First-principles data

1. I4K2Pb [#55]: HSEsol magnetic moment per atom 0.00 μB/atom